First-principles data

r2SCAN+rVV10 gives CsLa2Cl8 (No. 65) a magnetization M of 0.00 μB/atom.
r2SCAN+rVV10 predicts that Ni5SnS2 (No. 139) has a magnetization M of 0.00 μB/atom.
r2SCAN+U predicts that Ba2CaV2Si4O14 (P1) has a magnetization M of 0.00 μB/atom.
r²SCAN gives ZrMnCo2Ir2Al2 (No. 115) a magnetization M of 0.63 μB/atom.
r²SCAN gives Ti5VZn4 (No. 123) a magnetization M of 0.00 μB/atom.
r²SCAN gives SrMnAl4 (No. 51) a magnetization M of 0.42 μB/atom.
r²SCAN predicts that LaFeCoGe2 (No. 119) has a magnetization M of 0.00 μB/atom.
r²SCAN gives Fe5Zn (No. 65) a magnetization M of 2.18 μB/atom.
r2SCAN+U+rVV10 gives CsV2Cl8 (No. 12) a magnetization M of 0.27 μB/atom.
r2SCAN+rVV10 predicts that CoInTiTe3 (No. 11) has a magnetization M of 0.00 μB/atom.
r²SCAN gives V12Zn3Al (No. 47) a magnetization M of 0.00 μB/atom.
r²SCAN predicts that NbRuAs (No. 189) has a magnetization M of 0.15 μB/atom.